MACE-MPA-0+D3(BJ) (machine-learned potential) predicts that the yttrium aluminum gallium oxide Y2AlGaO6 (space group P2_1/c, no. 14) has a K_0 of 193 GPa.
r2SCAN meta-GGA predicts that PdSeS (space group P2_13, no. 198) has a formation energy of -0.27 eV atom⁻¹.
r2SCAN meta-GGA gives a neutral O vacancy (site 2 of 4) in magnesium iron chromium oxide MgFeCr4O8 (space group Imm2, no. 44) (28-atom supercell) a density of states N(E) averaged over approximately E_F ± 0.4 eV of 0.144 states/eV per atom, a DOS spin polarization near E_F of -80.05 %, a total spin magnetic moment of the cell of 8 Bohr magnetons and a largest atomic spin magnetic moment of 3.558 Bohr magnetons.
SevenNet-l3i5 (machine-learned potential) predicts that the (11-20) LaPbSbO6 surface (space group P312, no. 149) (thickness t = 8.2 Å) has a surface energy σ of 0.95 J/m².
TM gives LaRhGeO (space group P4/nmm, no. 129) a density of states N(E) averaged over approximately E_F ± 0.2 eV of 0.275 states/eV per atom.
GGA-PBEsol predicts that the (10-10) surface of Mn5Ir (space group P-62m) (3.8 Å film) (remark: doubtful) has a calculated band gap E_g of 0.00 eV.
DFT-LDA gives Ga6Al9As2P10Sb3 (space group C2, no. 5) (near configuration) (remark: doubtful: it includes the strain energy of another functional's geometry) a binding energy E_b of the defect pair (negative for attraction) of 0.040 eV.
N12 predicts that a neutral Ag-on-Si antisite (site 2 of 2) in La2AgSi3 (space group Fmmm) (24-atom cell) has a density of states N(E) averaged over approximately E_F ± 0.4 eV of 0.490 states/eV per atom.